DFT results

r2SCAN on HSE06 geometries gives Os_Ga in GaP (charge 0, spin 1/2, about C3v symmetry, nucleus: Os with 4 P at 2.27 to 2.30 Å, part of the defect and with the most spin) a N↑ − N↓ in the atom's Voronoi cell of 0.437 electrons.

HSE06 on r2SCAN geometries gives an O atom (bonded to 2 Ga and 1 Zn; 2.64 Å from the defect) at an O vacancy (charge +2; the missing O was bonded to 3 Ga and 1 Zn; nearest metals Ga at 2.4 Å, Ga at 2.4 Å, Ga at 2.5 Å, Zn at 2.7 Å and Zn at 3.0 Å) in amorphous Ga-Zn-O with Ga:Zn = 2:1 (remark: such values missed their lab check; a learned potential made the glass; includes a lasting rearrangement of the glass) a nuclear quadrupole coupling constant C_Q of ¹⁷O of 6.41 MHz.